Computed values

## HgIn2Se3 [R3m, No. 160]
hybrid DFT (HSE06) results
remark: without spin-orbit coupling
calculated band gap: 0.07 eV

## Mg2CdTeSe2 [Cmc21]
DFT (r2SCAN) results
E_form: -1.13 eV per atom

## orthorhombic YVO3
r²SCAN+U results
lowest optical phonon frequency: 117 cm^-1

## Rb2LiGaF6 [R-3m]
DD-RSH-CAM with spin-orbit coupling results
calculated band gap: 13.21 eV

## Mg3MoO6 [R-3, No. 148]
r²SCAN+rVV10 results
E_form: -2.69 eV per atom

## YNi3Si2 [Imma], (101) surface, no spin
DFT (r2SCAN) results
work function Φ: 4.13 eV

## FeBrCl [P63mc]
hybrid DFT (HSE06) results
calculated smallest direct band-gap energy Eg,dir: 3.66 eV
calculated SOC-corrected band gap: 3.66 eV

## MgIn2S4 [Imma]
DFT (r2SCAN) results
E_form: -1.04 eV per atom

## CuAu2AsSe4 [I-4, No. 82]
r²SCAN+rVV10 results
E_form: 0.01 eV per atom

## Cs2Fe2ZrMo6O24 [P-1]
HSE06, on the structure from r²SCAN+U, of the electrons alone, at long wavelengths results
birefringence: 0.015
refractive index (RI): 1.831

## Tb2Ge2O7 [Fd-3m]
DFT (r2SCAN) results
κph,a (300 K, r2SCAN BTE): 5.96 W/mK
component of the lattice thermal conductivity tensor along b at 300 K (DFT-r2SCAN, BTE): 5.96 W/mK
lattice thermal conductivity along [001] at 300 K obtained by solving the BTE with r2SCAN force constants: 5.96 W/mK
mean free path above which phonons carry half of the heat at 300 K (Boltzmann transport, r²SCAN): 57.8 nm
Tr(κL)/3 of the isotopically pure material at 300 K (BTE, r2SCAN functional): 5.98 W/mK
r2SCAN BTE 4ph share of heat-carrying phonon scattering at T = 300 K: 9.6 %

## Y4P3Se [I4/mmm]
DFT (r2SCAN) results
r2SCAN λ⟨ω²⟩ with spin-orbit correction where applied: 122 meV²
logarithmic moment ω_log of the Eliashberg spectral function at the r2SCAN level, after any spin-orbit correction: 22.6 meV
depairing current density Jd of the defect-free crystal: 0.00 MA/cm²

## K2Zn6O7(1 0 1) [P42/mnm, No. 136]
DFT (r2SCAN) results
surface energy σ: 0.93 J m-2

## PrRhIn4(0 0 1) [Pmma, No. 51]
r²SCAN+rVV10 results
work function Φ: 3.55 eV

## BaRhIn3Sn [Pmma, No. 51]
DFT (r2SCAN) results
calculated band gap: 0.00 eV

## Sr3ReN4 [Fmm2]
DFT (r2SCAN) results
total magnetic moment per atom: 0.00 μB per atom

## Ag2MnGeSe4 [I-4, No. 82]
a learned potential, harmonic, on a structure that the potential relaxed and DFT didn't results
lowest zone-center optical phonon frequency (MLIP, imaginary shown as negative): 16 cm^-1
ω_max(Γ) (MLIP, no LO-TO splitting): 278 cm^-1
phonon ω_min over cell-doubling q (ML potential, < 0 if imaginary): 21 cm^-1
most negative phonon frequency (MLIP, 0 if no imaginary modes): 0 cm^-1
phonon ω_max (MLIP): 294 cm^-1
mean phonon frequency ⟨ω⟩ (MLIP): 141 cm^-1

## Ca2YSe3 [P-3m1, No. 164]
r²SCAN+rVV10 results
crystallographic density Dx: 4.53 g/cm³
decomposition energy ΔEd (compound minus competing phases): 10 meV/atom
atomization energy per atom: 5.04 eV per atom
electronic DOS g(EF): 0.23 per eV per atom

## Mn2In2Ge(01-11) [P-3m1, No. 164]
DFT (r2SCAN) results
surface energy σ: 0.85 J m-2

## Ac2MnO5 [Pnma, No. 62], temperature: 300
hybrid DFT (HSE06) results
fractional four-phonon scattering rate Γ4/Γ_tot of heat-carrying phonons at 300 K from the HSE06 Boltzmann transport equation (BTE): 12.7 %
phonon mean-free-path at a normalised accumulated thermal conductivity of 0.5 at 300 K (Peierls–Boltzmann equation, HSE06): 3.8 nm

## K4U5O15(TeO3)2 [P-1, No. 2]
strained cells' stresses (r²SCAN) results
longitudinal (P-wave) modulus fed into AMSET: 70 GPa

## Ti2SnO6 [P42/mnm, No. 136]
DFT (r2SCAN) results
mean atomic volume: 11.0 Å^3/atom

## Sc2CoCuSn2 [P3m1, No. 156]
r²SCAN+rVV10 results
crystallographic density Dx: 6.69 g/cm³
decomposition energy ΔEd (compound minus competing phases): 43 meV/atom
atomization energy per atom: 4.60 eV per atom
electronic DOS g(EF): 0.49 per eV per atom

## YPt7Si2 [I4/mmm, No. 139]
r²SCAN+rVV10 results
E_form: -0.91 eV per atom

## CuHg2InSe4 [I-42m, No. 121], carriers: holes
HSE06 with spin-orbit coupling where it matters, at 300 K results
hole density-of-states effective mass (HSE06): 0.51 m₀

## PtCuGa4 [P4/mmm]
DFT-PBEsol results
crystallographic density Dx: 8.96 g/cm³
decomposition energy ΔEd (compound minus competing phases): 9 meV/atom
electronic DOS g(EF): 0.34 per eV per atom

## Y2CoIn8 [P4/mmm, No. 123]
DFT (r2SCAN) results
shear modulus G: 36 GPa
modulus of elasticity: 91 GPa

## Ba3GeO5(1 0 1) [I4/mcm, No. 140]
DFT (r2SCAN) results
remark: may be polar
surface energy σ: 1.01 J m-2

## C40 NbSi2
DFT (r2SCAN) results
crystallographic density Dx: 5.67 g/cm³
decomposition energy ΔEd (compound minus competing phases): -124 meV/atom
atomization energy per atom: 5.78 eV per atom
electronic DOS g(EF): 0.34 per eV per atom
observed: density = 5.72 g/cm³ (C40, X-ray density)

## Ag2MgGeTe4 [I-42m, No. 121]
DFT (r2SCAN) results
κph,a (300 K, r2SCAN BTE): 1.23 W/mK
component of the lattice thermal conductivity tensor along b at 300 K (DFT-r2SCAN, BTE): 1.23 W/mK
lattice thermal conductivity along [001] at 300 K obtained by solving the BTE with r2SCAN force constants: 0.88 W/mK
mean free path above which phonons carry half of the heat at 300 K (Boltzmann transport, r²SCAN): 25.7 nm
Tr(κL)/3 of the isotopically pure material at 300 K (BTE, r2SCAN functional): 1.13 W/mK
r2SCAN BTE 4ph share of heat-carrying phonon scattering at T = 300 K: 26.1 %

## LiNiVO4 [Imma, No. 74]
Boltzmann equation in r²SCAN+U results
remark: without scattering by spins
κ_lat anisotropy ratio (max/min) at 300 K from BTE calculations using r2SCAN with a Hubbard U correction: 1.45
smallest principal value of the r2SCAN+U lattice thermal conductivity tensor at 300 K: 7.22 W/mK
κl,avg (300 K, phonon BTE, r2SCAN+U): 8.87 W/mK

## gamma-Nb4N3(1 1 0)
DFT-PBEsol results
work function Φ: 3.38 eV